{"formula": "an O vacancy with added 2 H near the interface of amorphous HfO2 on amorphous SiO2", "case": "0.3 Å into the amorphous HfO2 from interface 1", "xc": "r²SCAN", "remark": "one site in one model; not checked against measurements", "interstitial-H binding energy (positive if bound) relative to 2 separate H_i 4.0 Å into amorphous SiO2, Fermi energy at the a-HfO2 CBM [eV]": 1.72}